DFT results

HSE run on zincite (zinc oxide), Se dopant on an O site, spin state with total moment 1 μB for defect charge +1 and 0 μB for defect charge 0 (remark: such values missed their lab check) finished: effective phonon energy (charge +1, along the +1/0 configuration coordinate) = 22 meV, relaxation energy (charge 0, from the geometry of charge +1) = 0.61 eV, Huang Rhys factor (charge 0, from the geometry of charge +1) = 18, effective phonon energy (charge 0, along the +1/0 configuration coordinate) = 27 meV, emission width at 0 K (electron capture at charge +1) = 0.38 eV
r²SCAN run on monoclinic ZrO2 (P21/c), Cl on O's site, on the O site with 3 Zr neighbours at a mean 2.09 Å, net spin 0 μB at charge +3 and 1 μB at charge +2, in a metastable form at charge +2 (remark: it has rearranged away from the named sites; the same atoms are lower as another defect; one charge is never the lowest (negative U); one vibration describes it poorly; one charge would lose its carrier to a band; such values missed their lab check) finished: effective phonon energy (charge +3, along the +3/+2 configuration coordinate) = 32 meV, Huang Rhys factor (charge +2, from the geometry of charge +3) = 120, effective phonon energy (charge +2, along the +3/+2 configuration coordinate) = 26 meV, emission width at 0 K (electron capture at charge +3) = 0.77 eV